Compound & Theory & Remark & Result \\
\hline
gas-phase reaction [GaCl]2 → 2 GaCl & ωB97M(2)//PBE0-D3(BJ) & - & reaction enthalpy for dissociation at 298 K 56.8 kJ/mol \\
gas-phase reaction [Sc(NHMe)3]2 → 2 Sc(NHMe)3 & PBE0-D3(BJ) & not checked against measurements & reaction enthalpy for dissociation at 298 K 248.2 kJ/mol; ΔS(298 K, 1 bar) for the reaction 195 J/(mol K) \\
gas-phase reaction [YI3]2 → 2 YI3 & PBE0-D3(BJ) & not checked against measurements & reaction enthalpy for dissociation at 298 K 200.7 kJ/mol; ΔS(298 K, 1 bar) for the reaction 180 J/(mol K) \\
the gas-phase reaction Zr2Cl8 → 2 ZrCl4 & PBE0-D3(BJ) & not checked against measurements & reaction enthalpy for dissociation at 298 K 39.1 kJ/mol; reaction entropy change, ΔS$_r$, at 298 K and 1 bar 151 J/(mol K) \\